CCSD(T)//ωB97X-D3(BJ) run on gas-phase dissociative electron attachment e⁻ + WO2H(OiPr) → W(O)H(OiPr) + O⁻ (remark: not checked against measurements; some of this molecule's thresholds have a large triples correction) finished: thermochemical threshold Eth(0 K) = 6.08 eV
BEEF-vdW on rescaled rev-vdW-DF2 geometries run on Ta_Ni in FM Ni(100) (site depth 1.7 Å) (remark: the same calculation in rev-vdW-DF2 missed its lab check on pure metals) finished: E_f(Ta_Ni) vs. solid Ta and FM bulk Ni = -1.10 eV, segregation energy relative to the equivalent site 5.2 Å below the surface (negative if this site is favored) = -0.20 eV
B3LYP-D4/C-PCM run on hydrolytic splitting of the B(OH)₂-OSi(OH)₃ cluster (borosilicate glass model) at its B-O linkage by H₃O⁺ in acidic aqueous solution, microsolvated by 6 extra waters, 1 mol/L etchant, associative route (remark: this method missed its lab check; probably too high, as the hydronium must stay beside the bond) finished: Gibbs energy change at 25 °C on going from the structure at the foot of the ωB97M-V barrier to the one at its top = 45.1 kJ mol⁻¹
r2SCAN with semicore states run on amorphous indium-gallium oxide (1:5 In:Ga), Ga atom (bonded to 5 O at 1.87 to 2.04 Å), defect-free quenched configuration #8 (remark: such values missed their lab check; a learned potential made the glass) finished: ⁷¹Ga quadrupolar coupling constant C_Q = 9.9 MHz
r2SCAN+rVV10 run on α-cristobalite SiO2(101) with 4.9 OCH3 per nm², Cl atom (in Cl3Si; bonded to Si; one of 3 alike) of reacted SiCl4 (split into Cl3Si (on O) and CH3Cl (with CH3 from the slab, with no bond to the surface)), coverage 0.61 per nm² (remark: other products may be lower) finished: Cl-Si bond distance = 2.03 angstrom, vertical offset Δz from the highest non-H atom of the pre-adsorption surface = 1.9 angstrom
RPBE run on AlN (P63mc), ordered alloy with Y on 1 of 4 Al sites, wurtzite structure, neutral Al3YN4 cell of symmetry P3m1, Y fills whole (0001) planes, in tension along [0001], other stresses relaxed (remark: not checked against measurements; the cell distorts with no load, and only one orientation of that was followed; a plane has slipped, so the cell is no longer wurtzite; earlier instabilities weren't tested) finished: ideal tensile strength change (σ_alloy − σ_host)/σ_host = -22.3 %
harmonic transition-state theory on RPBE//rev-vdW-DF2 run on the reaction CH2CHCHCH2* → CH2CHCHCH* + H* on Rh(100) finished: lg(k_fwd/s⁻¹) at 200 °C = 7.1, lg(k_fwd/s⁻¹) at 300 °C = 8.0, lg(k_fwd/s⁻¹) at 400 °C = 8.7, 300 °C reverse rate constant per site at unit coverages, log10(k/s⁻¹) = 8.4, log10 of the reactive uptake coefficient per gas-surface collision at T = 300 °C = 0.0
DFT-r2SCAN run on K_Ru in a-Ru₅₀Zr₅₀, averaged over sites (remark: not checked against measurements; a learned potential made the glass; some hops differ from the host atom's; sites were chosen for an easy hop of the host's atom) finished: defect-pair binding energy with a neighbouring V_Ru (positive: attractive, negative: repulsive) = 1.07 eV
DD-r2SCAN run on diamond cubic Si (Fd-3m), S on Si's site next to interstitial O, in its lowest form at each charge finished: minimum principal component of the elastic dipole tensor, charge state +1, Fermi level at the valence band maximum (positive for expansion) = -0.5 eV, elastic dipole tensor, middle principal component, q = +1, EF at VBM, positive if the defect expands the lattice = 6.8 eV, largest elastic dipole eigenvalue at charge +1, Fermi energy at the valence-band maximum (positive if the lattice expands) = 17.8 eV
LAK on r2SCAN geometries run on amorphous In-Ga-Zn oxide (In:Ga:Zn = 2:3:1), Ga atom (bonded to 4 O; to 5 O without the defect; 3.53 Å from the defect) at interstitial H (charge -1; as a hydroxyl; nearest metals In at 2.6 Å, Ga at 2.8 Å, In at 2.9 Å, Ga at 3.0 Å and In at 3.1 Å) (remark: such values missed their lab check; a learned potential made the glass; metals trap two of the electrons, and in HSE06 such forms are almost never as stable as charge +1; includes a lasting rearrangement of the glass; the sign means little, as η is near 1) finished: ⁷¹Ga quadrupolar coupling constant C_Q = -16.5 MHz
binary-encounter-Bethe (BEB) theory on G0W0 levels//ωB97X-D3(BJ) run on gaseous CoF4, name: cobalt tetrafluoride (remark: not checked against measurements) finished: peak electron-impact TICS = 7.87 Å², electron energy at the peak of the ionisation cross section = 124 eV
DFT-HSE06 run on zinc-blende GaP (F-43m), Sb on Ga's site, in its lowest form at each charge (remark: not checked against measurements) finished: thermodynamic transition level ε(+2/+1) relative to the valence band maximum at a hydrostatic volumetric strain of -1.5% = 1.078 eV, thermodynamic transition level ε(+2/+1) relative to the valence band maximum at a hydrostatic volumetric strain of +1.5% = 1.043 eV, ε(+2/+1) − E_VBM at -2% biaxial (001) strain = 0.995 eV, ε(+2/+1) − E_VBM at +2% biaxial (001) strain = 0.888 eV, (+2/+1) charge transition level above the VBM at -1% strain under uniaxial stress along [110] = 0.996 eV, (+2/+1) charge transition level above the VBM at +1% strain under uniaxial stress along [110] = 1.003 eV
DFT-r2SCAN run on amorphous indium-gallium oxide (2:1 In:Ga), O atom (bonded to 4 In; 3.82 Å from the defect) at an O vacancy holding one H (charge -1; as H on metal; the missing O was bonded to 2 In and 1 Ga; nearest metals Ga at 1.5 Å, In at 2.0 Å, In at 2.6 Å, In at 3.2 Å and Ga at 3.2 Å) (remark: such values missed their lab check; a learned potential made the glass; it may ionize in a larger cell; metals trap two of the electrons, and in HSE06 such forms are almost never as stable as charge +1) finished: C_Q (e²qQ/h) of ¹⁷O = -2.78 MHz, electric field gradient asymmetry parameter = 0.66
DFT-HSE06 run on substitutional Si on an Hf site near the amorphous HfO₂/amorphous In₃GaZn₂O₈ interface, 2.5 Å from interface 1 in a-HfO₂, coordinated by 8 O (remark: one site in one model; a metastable level; the glass itself may hold the carrier; involves a charge at which the stack's own anions bond to each other; not converged with the cell's size; this method missed its lab check; includes rebonding) finished: mass-weighted atomic displacement on charge capture or emission, ΔQ (+4/+3) = 6.2 amu^½ Å
rev-vdW-DF2 run on atomic N adsorbed on Si-terminated TaSi₂(101̄2) precovered with 7.9 Si per nm², periodic surface cell of 1.53 square nanometres (remark: this method missed its lab check on clean surfaces; the surface itself rearranges) finished: ΔEf [NH₃(g)/H₂(g) reference] = -0.17 eV, adsorption energy difference from the bare surface (positive if weaker) = 0.37 eV
rev-vdW-DF2 run on Ru(0001), with a quarter layer of O in hcp hollows (2×2), band of the C-H stretch of CH2 bonded to C and Ru (the lower in wavenumber of 2 such; one mode per cell) at the reacting site after the step Pt(MeCp)Me3 → C9H15Pt* + H* (Pt(MeCp)Me3 dissociates at a C-H bond of the ring's methyl), 1.0 nm² cell (remark: not checked against measurements; the product may have lower forms) finished: infrared intensity per cell for polarization perpendicular to the surface = 0.1 km/mol
DFT-r2SCAN run on 4H-SiC (P63mc), B on C's site next to interstitial F, 4H polytype, charge +2, Cs symmetry, local vibrational mode: the highest of 2, mainly a stretch of F-B finished: vibrational frequency in the harmonic approximation = 1055 1/cm, harmonic vibrational frequency with the defect's ¹¹B replaced by ¹⁰B = 1089 1/cm
DFT-r2SCAN run on amorphous In-Zn oxide (In:Zn = 2:1), In atom (neighbours O at 2.11, 2.12, 2.13 and 2.25 Å; H at 1.82 Å; nearest metal Zn at 3.19 Å; 1.82 Å from the defect) at an O vacancy holding one H (charge +1; as H on metal; the missing O was bonded to 4 In; nearest metals In at 1.9 Å, In at 2.4 Å, In at 2.4 Å, In at 2.8 Å and Zn at 3.5 Å) (remark: such values missed their lab check, which had only other elements; a learned potential made the glass) finished: ¹¹⁵In nuclear quadrupole coupling constant (C_Q) = -117 MHz, electric field gradient asymmetry parameter = 0.70
BEEF-vdW on rev-vdW-DF2 geometries run on bare NiAl(110), ordered monolayer of the thiol C11H24OS (R-SH → RS* + ½ H2, R = 11-hydroxyundecyl), 3.46 molecules per nm², 2 per cell (remark: not checked against measurements) finished: average reaction energy per adsorbate (uncoated surface and gas as reference, negative = favourable) = -1.52 eV, WF of the uncoated surface = 4.89 eV
CCSD(T)//ωB97X-D3(BJ) run on the gas-phase ligand exchange TaI5 + GeH4 → TaHI4 + GeH3I (remark: not checked against measurements) finished: ΔrH(298 K) = 28.4 kJ mol⁻¹
transition-state theory on PBEsol with r2SCAN+rVV10's prefactor run on single Mn atom adsorbed on clean GaAs(110) (remark: the same calculation in r2SCAN+rVV10 missed its lab check on barriers) finished: rate constant k_hop(25 °C) per path, easiest direction = 2e+06 s⁻¹, rate constant k_hop(100 °C) per path, easiest direction = 3.3e+07 s⁻¹, rate constant k_hop(250 °C) per path, easiest direction = 8.1e+08 s⁻¹, rate constant k_hop(400 °C) per path, easiest direction = 4.7e+09 s⁻¹
PBEsol + harmonic transition-state theory on rescaled r2SCAN geometries and vibrations run on cobalt disilicide (Fm3̄m), migration of the F interstitial, at 1 bar F₂, assuming a dilute solution and no compound formation (remark: not checked against measurements; reaching this path from the most stable site may cost more; beyond the dilute limit, so only a formal value) finished: log₁₀[Φ/(atoms m⁻¹ s⁻¹)] at 100 °C = 6.8, log₁₀[Φ/(atoms m⁻¹ s⁻¹)] at 400 °C = 12.1, log₁₀[Φ/(atoms m⁻¹ s⁻¹)] at 800 °C = 14.6
DFT-r2SCAN run on amorphous gallium-zinc oxide (5:1 Ga:Zn), Zn atom (bonded to 5 O; to 4 O without the defect; 3.38 Å from the defect) at an O vacancy (charge +2; the missing O was bonded to 2 Ga and 1 Zn; nearest metals Zn at 2.2 Å, Ga at 2.4 Å, Ga at 2.9 Å, Zn at 3.3 Å and Ga at 3.3 Å) (remark: such values missed their lab check; a learned potential made the glass; includes a lasting rearrangement of the glass) finished: electric quadrupole interaction constant C_Q(⁶⁷Zn) = 16.6 MHz, electric field gradient asymmetry parameter = 0.12
DD-PBE0 on HSE06 geometries run on periclase (magnesia), V_Mg-Na_Mg pair, charge 0, spin 3/2, about Cs symmetry, nucleus: O with 6 Mg at 2.09 to 2.16 Å, 2.77 Å from the atom with the most spin finished: ¹⁷O A_iso = -3.71 MHz, anisotropic ¹⁷O hyperfine coupling constant b (A∥ = a + 2b) = -3.64 MHz, eQV_zz/h at the ¹⁷O nucleus = -1.20 MHz, site spin magnetisation (Voronoi-cell integration) = 0.061 electrons
r2SCAN-D4//rev-vdW-DF2 run on solid Ir(C5Me5)(cod), hypothetical molecular crystal built by substitution into the Co analogue's structure, P21/c, 4 f.u. per primitive cell (remark: the same calculation in rev-vdW-DF2 missed its lab check on differences between like compounds; melting and decomposition are ignored; this method overstates metal-organics' vapor pressures, on average over tenfold) finished: log₁₀(P_sat/Pa) at 25 °C = -0.6, log₁₀(P_sat/Pa) at 75 °C = 1.9, log₁₀(P_sat/Pa) at 125 °C = 3.7, log₁₀(P_sat/Pa) at 175 °C = 5.1, subl. temp. (VP = 1 mmHg) = 355 K
HSE06 on r2SCAN geometries run on In-Ga-Zn oxide (amorphous, 1:1:2 metal atomic ratio), O atom (bonded to 1 In, 1 Ga and 2 Zn; 3.28 Å from the defect) at an O vacancy with one H 2.1 Å away (charge -1; as H on metal; the missing O was bonded to 1 Ga and 3 Zn; the metals nearest to the vacant site are Ga at 1.5 Å, Zn at 1.7 Å, Zn at 1.8 Å, Zn at 2.0 Å and Zn at 3.3 Å) (remark: such values missed their lab check; a learned potential made the glass; it may ionize in a larger cell; metals trap two of the electrons, and in HSE06 such forms are almost never as stable as charge +1) finished: C_Q (e²qQ/h) of ¹⁷O = 2.66 MHz
r2SCAN+rVV10 run on amorphous GeSe2, reaction Se-Se + H2 → Se-H + H-Se of one molecule with one Se-Se bond, at one 2.34 Å bond picked as typical, with the attacked Se bonded to 1 Se and 1 Ge, and the leaving Se to 1 Se and 1 Ge at an angle of 102° to the bond (remark: a learned potential made the glass; other bonds change too) finished: ΔZPE‡ relative to the separated gas molecule and glass host = 0.08 eV
r2SCAN with semicore states run on amorphous indium-zinc oxide (5:1 In:Zn), In atom (bonded to 5 O at 2.06 to 2.17 Å), defect-free quenched configuration #3 (remark: such values missed their lab check, which had only other elements; a learned potential made the glass) finished: ¹¹⁵In nuclear quadrupole coupling constant (C_Q) = 266 MHz
rev-vdW-DF2//r2SCAN+rVV10 run on CO adsorbed on bare monoclinic WO3(001), coverage 0.92 per nm², intact finished: energy of adsorption, negative when adsorption is favorable = -0.50 eV
r2SCAN+rVV10 run on HfO₂ (monoclinic, P21/c) with an S anion-site fraction of 1.56%, supercell of Hf₃₂O₆₃S, σij = 0 for all components finished: β angle = 99.0 °, unit-cell volume per cation site = 34.33 Å^3
RPBE on r2SCAN geometries run on molybdenum phosphide (P6̄m2), Sn solute, chemical-potential range limited by precipitation of the pure elements or by vacancies forming spontaneously, without other compounds as competing phases (remark: the same calculation in r2SCAN missed its lab check; this route is in doubt) finished: Q (V_Mo mechanism, equilibrium, Mo-rich, from the most stable site) = 8.18 eV, equilibrium activation energy for diffusion by the Mo vacancy mechanism, relative to its most stable site (P-rich limit) = 4.42 eV
r2SCAN+rVV10 run on GeS₂ glass, reaction Ge-S + H2 → Ge-H + H-S of one molecule with one Ge-S bond, product of attack on Ge with 4 S ligands, at one bond of length 2.25 Å selected for a low TS, leaving S attached to 2 Ge at 104° relative to the bond (remark: a learned potential made the glass; other bonds change too) finished: leaving-group distance d(Ge–S_lg) at the attacked Ge = 3.37 angstrom, separation between the Ge under attack and the incoming molecule's attacking H = 1.53 angstrom, interatomic distance between the reacting molecule's attacking H and the migrating H = 3.96 angstrom, distance between the leaving S and the transferred H = 1.37 angstrom